ScAu4Si2 [Cmmm] was studied in DFT (r2SCAN), where its (V$_{xx}$ − V$_{yy}$)/V$_{zz}$ at the Si site equals 0.12.
AgAuCa$_{4}$N$_{2}$ [Amm2, No. 38] was studied in DFT (r2SCAN), where its (V$_{xx}$ − V$_{yy}$)/V$_{zz}$ at the Ag site equals 0.27, its electric field gradient (EFG) V$_{zz}$ at gold nuclei equals -14.4 ×10²¹ V/m², its (V$_{xx}$ − V$_{yy}$)/V$_{zz}$ at the Au site equals 0.55, its magnitude of e²qQ/h at the Au site equals 190 MHz and its position of the highest-frequency peak in the gold NQR spectrum equals 99.7 MHz.
Ba$_{8}$In [I4/mmm, No. 139] was studied in DFT (r2SCAN), where its (V$_{xx}$ − V$_{yy}$)/V$_{zz}$ at the In site equals 0.00.
HfPd$_{2}$Pt [Cmcm, No. 63] was studied in DFT (r2SCAN), where its (V$_{xx}$ − V$_{yy}$)/V$_{zz}$ at the Hf site equals 0.20.
LiO$_{8}$Os$_{2}$Rb [C2/m, No. 12] was studied in DFT (r2SCAN), where its (V$_{xx}$ − V$_{yy}$)/V$_{zz}$ at the Li site equals 0.09.
Within DFT (r2SCAN), Y5Ta2C7 [Cmmm] is found to have a (V$_{xx}$ − V$_{yy}$)/V$_{zz}$ at the Ta site of 0.12.
Within DFT (r2SCAN), PtRh$_{3}$Ru$_{3}$ [P6$_{3}$/m, No. 176] is found to have a (V$_{xx}$ − V$_{yy}$)/V$_{zz}$ at the Ru site of 0.66.
Cu$_{2}$IrK$_{2}$O$_{6}$ [R$\bar{3}$m, No. 166] was studied in r²SCAN+U, where its (V$_{xx}$ − V$_{yy}$)/V$_{zz}$ at the K site equals 0.00, its magnitude of e²qQ/h at the K site equals 0.060 MHz and its position of the highest-frequency peak in the potassium NQR spectrum equals 0.030 MHz.